Simulation summary

disilicon dinitride oxide (Si2N2O) in Cmc21, complex formed by B at the Si position and P at the Si position, charge +1, spin 1/2, about C1 symmetry, nucleus: Si with 1 O at 1.60 Å and 3 N at 1.70 to 1.81 Å, 1.81 Å from the atom with the most spin | HSE06 (remark: not fully relaxed; the isotropic part lacks core polarization) | isotropic ²⁹Si hyperfine parameter A_iso 27.5 MHz | ²⁹Si anisotropic hyperfine parameter b (with A∥ = a + 2b) 0.34 MHz
amorphous In-Ga-Zn-O (In:Ga:Zn = 1:4:1), Ga atom (with a share of the trapped electrons; neighbours O at 1.88, 1.93 and 2.01 Å; nearest metal Zn at 2.54 Å; 1.52 Å from the defect) at an O vacancy (charge 0; the missing O was bonded to 1 In, 2 Ga and 1 Zn; nearest metals Ga at 1.5 Å, Zn at 1.8 Å, In at 2.3 Å, Ga at 2.8 Å and Zn at 3.1 Å) | r2SCAN (remark: such values missed their lab check; a learned potential made the glass) | nuclear quadrupole coupling constant C_Q of ⁷¹Ga -26.4 MHz | asymmetry parameter η of the electric field gradient tensor 0.48
a-In-Zn-O (cation ratio In:Zn = 5:1), O atom (bonded to 4 In; 3.31 Å from the defect) at interstitial H (charge +1; as a hydroxyl; nearest metals In at 2.6 Å, In at 2.7 Å, In at 2.8 Å, In at 2.9 Å and In at 3.0 Å) | HSE06 on r²SCAN geometries (remark: such values missed their lab check; a learned potential made the glass; the sign means little, as η is near 1) | nuclear quadrupole coupling constant C_Q of ¹⁷O 2.35 MHz
one Sc atom on free-standing graphene with a six-atom hole (one ring) whose 6 rim atoms each carry one F, where it lands | r²SCAN+rVV10 (remark: this method missed its lab check) | d⊥ from the sheet mid-plane 1.85 Å
HfSiO4 in I41/amd, F on O's site next to Y on Hf's site, charge -1, spin 1/2, about Cs symmetry, nucleus: Y with 7 O at 2.20 to 2.37 Å and 1 F at 2.34 Å, part of the defect, 4.19 Å from the atom with the most spin | HSE06 (remark: this charge is never the stable one; the isotropic part lacks core polarization) | A_iso(⁸⁹Y) -0.07 MHz | axial component b of the ⁸⁹Y hyperfine tensor (where A∥ = a + 2b) -0.02 MHz
InP in F-43m, Se on P's site at the P core of the 90° Shockley partial, Burgers vector 1/6⟨112⟩, line along ⟨110⟩, glide plane (111), core structure: glide set, with the double-period reconstruction, one defect per 16.7 Å of line | HSE06 on r²SCAN geometries (remark: not checked against measurements; includes the potential of a charged line, which depends on the cell) | +1/-1 charge-state transition energy at the dislocation core, referenced to the bulk valence band edge 0.82 eV | -1/-3 charge-state transition energy at the dislocation core, referenced to the bulk valence band edge 1.32 eV
AlF2(H2O)–NHAl(OH)2(H2O) + H2O (aqueous Al–N cleavage, AlN cluster model), model with 3 extra explicit waters, bond hydrolysis in pure water | B3LYP-D4/C-PCM (remark: this method missed its lab check; the metal has fewer neighbors than in many solids, so may react far more easily than its film; the metal may hold too few waters; ωB97M-V's barriers on metals are below measured ones; forms with a further bridge, which can be much lower, were left out) | ΔG at 25 °C from the lower to the upper of the two points defining the ωB97M-V barrier 44.4 kJ/mol
α-cristobalite SiO2(101) with 4.9 single silanols per nm², band of the skeletal bend at CH bonded to two C and Hf (mixed with the bend of CH bonded to two C and Hf; the higher in wavenumber of 2 such; 3 modes per cell) at the reacting site after the step O-Hf(C5H5)2Cl* + H2O → O-Hf(C5H5)2(OH)* + HCl (earlier: HfCp2Cl2 binds at O-H and loses Cl as HCl), 1.6 nm² cell | rev-vdW-DF2 (remark: not checked against measurements; the product may have lower forms) | IIR per cell (E ⊥ surface) 1.1 km/mol